Calculated properties

Calculations on orthorhombic Zr₉Ti (space group #38) with r2SCAN yield a density ρ of 6.30 g/cm³, an E_compound − E_competing phases of 34 meV per atom, a cohesive energy per atom of 5.56 eV/atom and a DOS at EF of 0.79 per eV per atom.
Calculations on orthorhombic Cu₂MnCl₄ (space group #65) with r2SCAN yield a density ρ of 3.78 g/cm³ and a cohesive energy per atom of 3.31 eV/atom.
With r²SCAN+U, we obtain for tetragonal LaNiAcO₄ (space group #107) a density ρ of 8.24 g/cm³ and an E_compound − E_competing phases of 11 meV per atom.
With PBE, we obtain for triclinic CrVMoO₇ (space group #2) a density ρ of 3.62 g/cm³, an E_compound − E_competing phases of -27 meV per atom and a cohesive energy per atom of 5.90 eV/atom.
With r2SCAN, we obtain for tetragonal Ce₂Fe₄SiP₃ (space group #99) a density ρ of 6.95 g/cm³, an E_compound − E_competing phases of 81 meV per atom, a cohesive energy per atom of 4.94 eV/atom and a DOS at EF of 0.42 per eV per atom.
With r2SCAN, we obtain for hexagonal V₂Co₃Si (space group #194) (non-spin-polarized) a density ρ of 7.55 g/cm³, a cohesive energy per atom of 4.94 eV/atom and a DOS at EF of 1.36 per eV per atom.
Calculations on trigonal Bi₂TeS (space group #156) with PBE yield a density ρ of 7.29 g/cm³, an E_compound − E_competing phases of 16 meV per atom, a cohesive energy per atom of 2.88 eV/atom and a DOS at EF of 0.06 per eV per atom. Measurements on Bi2TeS (ingodite, P-3m1) find a density of 7.88 g/cm³ (calculated from X-ray cell).
With r2SCAN, we obtain for orthorhombic YPt₂Al (space group #62) a density ρ of 11.55 g/cm³, an E_compound − E_competing phases of 39 meV per atom, a cohesive energy per atom of 6.01 eV/atom and a DOS at EF of 0.50 per eV per atom.
Calculations on wurtz-stannite AgCd₂GaS₄ with r2SCAN yield a density ρ of 4.70 g/cm³, an E_compound − E_competing phases of -1 meV per atom and a cohesive energy per atom of 3.17 eV/atom. Measurements on AgCd2GaS4 (Pmn21) find a density of 4.7557 g/cm³ (orthorhombic, X-ray density).
Calculations on monoclinic RbKFe₂Se₄ (space group #5) with r2SCAN yield a density ρ of 3.92 g/cm³, an E_compound − E_competing phases of 2 meV per atom and a cohesive energy per atom of 3.57 eV/atom.
Calculations on rhombohedral LiCu₃S₂ (space group #160) (non-spin-polarized) with r²SCAN+rVV10 yield a density ρ of 5.19 g/cm³ and a cohesive energy per atom of 3.84 eV/atom.
With r²SCAN+rVV10, we obtain for orthorhombic Au₂HfCl₄F₂ (space group #69) a density ρ of 5.79 g/cm³, an E_compound − E_competing phases of 67 meV per atom and a cohesive energy per atom of 4.19 eV/atom.
Calculations on Chevrel MgMo₆S₈ with r2SCAN yield a density ρ of 5.20 g/cm³, an E_compound − E_competing phases of 23 meV per atom, a cohesive energy per atom of 4.83 eV/atom and a DOS at EF of 0.61 per eV per atom.
With PBEsol, we obtain for rhombohedral CaLuPd₆Ge (space group #160) a density ρ of 9.87 g/cm³ and a DOS at EF of 0.25 per eV per atom.
With r2SCAN, we obtain for tetragonal TiVN (space group #129) a density ρ of 5.69 g/cm³, a cohesive energy per atom of 6.06 eV/atom and a DOS at EF of 0.43 per eV per atom.
With r2SCAN, we obtain for monoclinic SrCaMg₂Si₂ (space group #11) a density ρ of 2.68 g/cm³, an E_compound − E_competing phases of 13 meV per atom and a cohesive energy per atom of 3.25 eV/atom.